Calculated properties

BaLa3SbTe3 (R3m) by r2SCAN+rVV10 → bulk modulus 51 GPa
NiCu2Ga5 (R-3m), (0001) face, slab: large by r²SCAN → adsorption energy of H by r2SCAN -0.40 eV